Calculated properties

DFT-PBE run on B₈Mo₇Ta₄ (Immm) finished: volume per atom = 11.7 Å^3/atom